Computed values

1. CoLaGe2 (Cmcm, no. 63), (001) slab, slab thickness = 12.6 Å: LDA vacuum work function 3.91 eV
2. Ga2AuPt2 (P4/mbm, no. 127), (100) slab, slab thickness = 11.1 Å: HSE vacuum work function 4.92 eV
3. Hf3TiIn (Cmcm), (001) surface, 6.5 Å film: r²SCAN vacuum work function 3.93 eV
4. Pd4CaP2 (P4_2/mnm, no. 136), (001) slab, slab thickness = 7.4 Å: HSE vacuum work function 4.19 eV
5. MnCoGe (Pnma), (010) surface, 3.7 Å film: GGA-PBEsol vacuum work function 4.51 eV
6. Fe2LaSi (R-3m, no. 166), (11-20) slab, slab thickness = 8.1 Å: GGA-PBEsol vacuum work function 3.60 eV
7. Cu5Pd6Ge (Cmmm, no. 65), (010) slab, slab thickness = 18.9 Å: HSE vacuum work function 4.72 eV
8. Pt6Y2P (R-3m, no. 166), (0001) slab, slab thickness = 11.3 Å: HISS (remark: doubtful) vacuum work function 4.73 eV
9. Au3Ge2 (P-1, no. 2), (100) slab, slab thickness = 19.5 Å: GGA-PBEsol vacuum work function 4.69 eV
10. GaNiSc2, thin (110)-oriented layer, thickness ≈ 9 Å, indices referred to the ordered cell, Co substituted for the outermost Ni: HSE vacuum work function 3.72 eV
11. Au2MnMg, thin (110)-oriented layer, about 9 Å thick, with cadmium in place of the outermost magnesium: N12 vacuum work function 4.08 eV
12. ZnPt4Fe (P4/mmm, no. 123), (110) slab, slab thickness = 7.7 Å: HSE03 vacuum work function 5.02 eV
13. Al3Sc2La (P4/mmm, no. 123), (110) slab, slab thickness = 12.2 Å: mBEEF vacuum work function 3.49 eV
14. ReWS4 (Cm, no. 8), 2D form, layer number N = 1: r²SCAN vacuum work function 4.41 eV
15. Ba2SnBi2 (Immm), (010) surface, 11.1 Å film: GGA-PBEsol vacuum work function 3.62 eV
16. BiZrHf (I4mm, no. 107), (110) slab, slab thickness = 7.9 Å: r2SCAN+SOC vacuum work function 3.74 eV